Compound, Symmetry, Theory, 4d orbital population per Ag atom (occupied states), Ag 4d-band center vs. VBM (occupied states) [eV], 3d orbital population per V atom (occupied states), V 3d-band center vs. VBM (occupied states) [eV], 2p orbital population per O atom (occupied states), O 2p-band center vs. VBM (occupied states) [eV]
silver vanadium trioxide (AgVO₃), P2₁/m, r²SCAN, 9.8, -1.50, 2.9, -4.27, 4.8, -3.49